Calculated properties

vdW-DF-cx run on Rb₂NaRhBr₆ (P3̄m1), (112̄0)-oriented surface, slab thickness = 11.0 Å finished: electron affinity (EA) = 4.1 eV
PBEsol run on MgZn3S4 (I-42m), Cl substituting for S, 1 in 16 (remark: doubtful) finished: substitution energy = 1.6 eV
r2SCAN run on ScAsO3 (R3m), neutral Ne interstitial, 35-atom cell, from the pure elements finished: defect formation enthalpy ΔHf = 0.7 eV
r2SCAN run on WFe4Al (F-43m) finished: electronic density of states near the Fermi level (within about 0.4 eV) = 0.604 states/eV per atom, spin polarization near EF = 22.30 %, highest spin magnetic moment among all atomic sites = 2.381 Bohr magnetons
r2SCAN+D3(BJ)-ATM run on Ti₂Ru (Cmcm), (010)-oriented surface, slab thickness = 13.2 Å finished: electronic density of states near the Fermi level (within about 0.2 eV) = 1.035 states/eV per atom
r2SCAN run on Mn (I-43m), Co substituting for Mn (site 1 of 4), 1 in 29 (remark: doubtful) finished: electronic density of states near the Fermi level (within about 0.4 eV) = 0.817 states/eV per atom, spin polarization near EF = 3.62 %, net spin magnetic moment per cell = 25.18 Bohr magnetons, highest spin magnetic moment among all atomic sites = 3.884 Bohr magnetons
SevenNet-l3i5 (machine-learned potential) run on Ir₂Ni₁₀Cu₃Au (Pmmm) finished: K0 = 198 GPa
r2SCAN+rVV10 run on FeGa (R-3m), Cu substituting for Fe (site 1 of 3), 1 in 13 (remark: doubtful: it includes the strain energy of another functional's geometry) finished: substitution energy = 0.7 eV
HSE06 run on Zr₄Ru (I4/m), (100)-oriented surface, slab thickness = 11.7 Å finished: work function φ = 3.6 eV
r2SCAN run on Zr2CuGe4 (Cmcm), Si substituting for Ge (site 3 of 4), 12.5% Si finished: lattice parameter a = 3.778 Å, cell parameter along the b axis = 33.64 Å, unit-cell edge length c = 3.760 Å, average bond length at the dopant site (8 nearest neighbors) = 2.765 Å, atomic volume change ΔΩ/Ω0 = -0.903 %
WC run on RhNi₂Zn₃ (P4/mmm) finished: electronic density of states near the Fermi level (within about 0.4 eV) = 0.418 states/eV per atom
HSE06 run on CaPd₄P₂ (P4₂/mnm), scandium incorporated on the calcium sublattice (ScCa), site fraction 1/4 (remark: doubtful: it relaxed to a cell whose proportions differ from the given one's by over 8%) finished: substitution energy = -0.3 eV
HSE06 run on PdAuNiSn₂ (P3m1), (112̄0)-oriented surface, slab thickness = 8.7 Å (remark: doubtful: it includes the strain energy of another functional's geometry) finished: E_surf = 0.9 J m-2
N12 run on Na₆AsPS₈ (Pm) finished: E_f = -0.7 eV per atom
r2SCAN run on Cd₅SSeTe₃ (Cm), (010)-oriented surface, slab thickness = 8.9 Å finished: electron affinity (EA) = 3.9 eV
rMS-RPBEl run on NbZnGa (P4/nmm) finished: electronic density of states near the Fermi level (within about 0.2 eV) = 0.220 states/eV per atom